DFT results

| crystal | system | method | remark | ΔH(298 K) relative to separated reactants [kJ mol⁻¹] |
|---|---|---|---|---|
| reactant complex of the gas-phase protolysis Al(CH3CH(CH3)O)(CH3)2 + CH3SH → Al(CH3CH(CH3)O)(CH3S)(CH3) + CH4 | singlet state | PBE0-D3(BJ)//ωB97X-D3(BJ) | not checked against measurements | -59.3 |